DFT results

formula, system, theory, remark, result
HCOOH* → CHOH* + O* on Mo(321) precovered with 9.0 CO/nm², supercell area of 1.11 nm², harmonic transition-state theory on r2SCAN+rVV10//rev-vdW-DF2, "the same calculation in rev-vdW-DF2 missed its lab check on clean surfaces' barriers; the layer has a lower arrangement that the search missed; the barrier may be too high, as the path starts above the reactants' lowest state; the layer rearranges into a higher form than its reference, and a lower one may exist; the search may have missed a lower arrangement of the layer; any barrier to entering the layer is left out", "log₁₀ of the reaction probability per gas-surface collision at 300 °C, without blocking by the layer -0.1"
the reaction Ir(EtCp)(chd)* → Ir(EtCp)* + chd* on Ir(211) precovered with 5.5 H per nm², "1.82 nm² cell, chd: 1,3-cyclohexadiene", harmonic transition-state theory on RPBE//rev-vdW-DF2, "DFT didn't follow the whole path; the saddle is mainly another motion than the bond's breaking; may be too fast, as any rise to the separated fragments isn't counted", "log₁₀ of the reaction probability per gas-surface collision at 300 °C, without blocking by the layer -15.8"
dissociation of adsorbed RhH(PF3)4 to adsorbed RhH(PF3)3 and PF3 on the Rh(111) surface with CO preadsorbed at a coverage of 5.7 nm⁻², supercell area of 1.57 nm², harmonic transition-state theory on rev-vdW-DF2, "this method missed its lab check on clean surfaces' barriers; any barrier to entering the layer is left out; may be too fast, as any rise to the separated fragments isn't counted", "log₁₀ of the reaction probability per gas-surface collision at 300 °C, without blocking by the layer 0.0"
CH3OH* → CH2OH* + H* on Ru(10-15) precovered with 8.9 CO/nm², supercell area of 1.35 nm², harmonic transition-state theory on r2SCAN+rVV10//rev-vdW-DF2, "the same calculation in rev-vdW-DF2 missed its lab check on clean surfaces' barriers; the barrier may be too high, as the path starts above the reactants' lowest state; the layer rearranges into a higher form than its reference, and a lower one may exist; the search may have missed a lower arrangement of the layer; any barrier to entering the layer is left out", "log₁₀ of the reaction probability per gas-surface collision at 300 °C, without blocking by the layer -0.2"
reaction Ru(Me-amd)2(CO)2* → Ru(Me-amd)(CO)2* + Me-amd* on Al-terminated RuAl(100) precovered with 13.6 H per nm², "1.61 nm² cell, Me-amd: N,N'-dimethylacetamidinate", harmonic transition-state theory on rev-vdW-DF2, "this method missed its lab check on clean surfaces' barriers; the barrier may be far too high, as the path may not begin at the reactant's lowest pose; any barrier to entering the layer is left out; DFT didn't follow the whole path; may be too fast, as any rise to the separated fragments isn't counted", "log₁₀ of the reaction probability per gas-surface collision at 300 °C, without blocking by the layer 0.0"
"SiH3CH3(ads) → SiH2CH3(ads) + H(ads) on TaSi2(10-12) (Si termination, Ta precoverage 17.7 nm⁻²)", supercell area of 1.53 nm², harmonic transition-state theory on rev-vdW-DF2, this method missed its lab check on clean surfaces' barriers; the layer has a lower arrangement that the search missed; further bonds break past the saddle, common logarithm of the reaction probability per molecule striking the surface from the gas at 300 °C 0.0
reaction Sc(N(CH3)2)3* → Sc(N(CH3)2)2* + N(CH3)2* on Al/Sc-terminated Al3Sc(111) precovered with 10.3 H per nm², supercell area of 2.03 nm², harmonic transition-state theory on r2SCAN+rVV10//rev-vdW-DF2, "the same calculation in rev-vdW-DF2 missed its lab check on clean surfaces' barriers; may be too fast, as any rise to the separated fragments isn't counted", "log₁₀ of the reaction probability per gas-surface collision at 300 °C, without blocking by the layer 0.0"
reaction Ni(CH2CHCH2)(Cp)* → Ni(CH2CHCH)(Cp)* + H* on Al/Ni-terminated NiAl(110) precovered with 4.3 C2H5 per nm², supercell area of 0.94 nm², harmonic transition-state theory on RPBE//rev-vdW-DF2, "the layer rearranges into a higher form than its reference, and a lower one may exist; may be too fast, as any rise to the separated fragments isn't counted", "log₁₀ of the reaction probability per gas-surface collision at 300 °C, without blocking by the layer -31.4"
"NbBr5(ads) → NbBr4(ads) + Br(ads) on NbSi2(10-12) (Si termination, Cl precoverage 7.8 nm⁻²)", supercell area of 1.53 nm², harmonic transition-state theory on optB88-vdW//rev-vdW-DF2, "the same calculation in rev-vdW-DF2 missed its lab check on clean surfaces' barriers; the layer has a lower arrangement that the search missed; the surface itself rearranges; the layer rearranges into a higher form than its reference, and a lower one may exist; any barrier to entering the layer is left out; may be too fast, as any rise to the separated fragments isn't counted", "log₁₀ of the reaction probability per gas-surface collision at 300 °C, without blocking by the layer -4.3"
reaction Pt(CH3)3(Cp)* → Pt(CH3)3* + (Cp)* on Si-terminated PtSi(011) (axes b < a < c) precovered with 17.7 Pt per nm², supercell area of 1.58 nm², harmonic transition-state theory on optB88-vdW//rev-vdW-DF2, "the same calculation in rev-vdW-DF2 missed its lab check on clean surfaces' barriers; the barrier may be far too high, as the path may not begin at the reactant's lowest pose; the surface itself rearranges; may be too fast, as any rise to the separated fragments isn't counted", common logarithm of the reaction probability per molecule striking the surface from the gas at 300 °C 0.0
reaction Cu(P(CH3)3)(Cp)* → Cu(cyclo[CCHCHCHCH])(P(CH3)3)* + H* on Al-terminated θ-CuAl2(001) precovered with 6.6 CH3 per nm², supercell area of 1.83 nm², harmonic transition-state theory on RPBE//rev-vdW-DF2, "the layer rearranges into a higher form than its reference, and a lower one may exist; may be too fast, as any rise to the separated fragments isn't counted", "log₁₀ of the reaction probability per gas-surface collision at 300 °C, without blocking by the layer -31.0"
the reaction AlH3(N(CH3)3)* → AlH2(N(CH3)3)* + H* on Al-terminated Al3Ta(110) precovered with 7.2 CH3 per nm², 1.4 nm² cell, harmonic transition-state theory on RPBE//rev-vdW-DF2, "the layer has a lower arrangement that the search missed; any barrier to entering the layer is left out; only an estimate, as no saddle converged; may be too fast, as any rise to the separated fragments isn't counted", "log₁₀ of the reaction probability per gas-surface collision at 300 °C, without blocking by the layer -10.8"
reaction Al(N(CH3)2)2(CH3)* → Al(N(CH3)2)(CH3)* + N(CH3)2* on Al-terminated Al3Ti(110) precovered with 8.6 C per nm², supercell area of 1.4 nm², harmonic transition-state theory on optB88-vdW//rev-vdW-DF2, the same calculation in rev-vdW-DF2 missed its lab check on clean surfaces' barriers; the layer has a lower arrangement that the search missed; the surface itself rearranges; counts from the reactant's rearranged layer; may include a further rebuilding of the surface; any barrier to entering the layer is left out, "log₁₀ of the reaction probability per gas-surface collision at 300 °C, without blocking by the layer 0.0"
the reaction SiCl2* → SiCl* + Cl* on Si-terminated Mo3Si(110) precovered with 14.8 F per nm², 1.35 nm² cell, harmonic transition-state theory on r2SCAN+rVV10//rev-vdW-DF2, "the same calculation in rev-vdW-DF2 missed its lab check on clean surfaces' barriers; the layer has a lower arrangement that the search missed; the barrier may be too high, as the path starts above the reactants' lowest state; the surface itself rearranges; counts from the reactant's rearranged layer; the top may be too high, as its layer is in a higher form than the reactant's; may include a further rebuilding of the surface; any barrier to entering the layer is left out; only an estimate, as no saddle converged", "log₁₀ of the reaction probability per gas-surface collision at 300 °C, without blocking by the layer 0.0"
Co(CO)3(NO)* → Co(CO)3* + NO* on Si-terminated CoSi2(111) with 5.4 CH3 nm⁻² preadsorbed, supercell area of 1.12 nm², harmonic transition-state theory on rev-vdW-DF2, "this method missed its lab check on clean surfaces' barriers; the surface itself rearranges; any barrier to entering the layer is left out; may be too fast, as any rise to the separated fragments isn't counted", "log₁₀ of the reaction probability per gas-surface collision at 300 °C, without blocking by the layer -0.7"
reaction SiH3N(CH3)2* → SiH2N(CH3)2* + H* on Si-terminated tetragonal MoSi2(112) precovered with 3.6 (Cp) per nm², supercell area of 1.65 nm², harmonic transition-state theory on RPBE//rev-vdW-DF2, "the layer rearranges into a higher form than its reference, and a lower one may exist; the search may have missed a lower arrangement of the layer; may be too fast, as any rise to the separated fragments isn't counted", "log₁₀ of the reaction probability per gas-surface collision at 300 °C, without blocking by the layer -27.2"
H loss from Si2H6* to give SiH3SiH2* and H* on the Si-terminated (112) facet of tetragonal-phase WSi2 already carrying 8.0 Cl adatoms per nm², supercell area of 1.24 nm², harmonic transition-state theory on optB88-vdW//rev-vdW-DF2, the same calculation in rev-vdW-DF2 missed its lab check on clean surfaces' barriers; the layer has a lower arrangement that the search missed; the saddle has no imaginary mode on a rigid slab; the surface itself rearranges; may include a further rebuilding of the surface; any barrier to entering the layer is left out, "log₁₀ of the reaction probability per gas-surface collision at 300 °C, without blocking by the layer -8.9"
the reaction Al(CH3)2Cl* → Al(CH3)2* + Cl* on Al/Rh-terminated RhAl(110) precovered with 15.8 Rh per nm², 1.01 nm² cell, harmonic transition-state theory on rev-vdW-DF2, "this method missed its lab check on clean surfaces' barriers; may be too fast, as any rise to the separated fragments isn't counted", common logarithm of the reaction probability per molecule striking the surface from the gas at 300 °C 0.0
reaction NiCp2* → Ni(cyclo[CCHCHCHCH])(Cp)* + H* on Ni/Si-terminated NiSi(111) precovered with 3.9 I per nm², supercell area of 1.54 nm², harmonic transition-state theory on rev-vdW-DF2, "this method missed its lab check on clean surfaces' barriers; any barrier to entering the layer is left out; may be too fast, as any rise to the separated fragments isn't counted", "log₁₀ of the reaction probability per gas-surface collision at 300 °C, without blocking by the layer -0.6"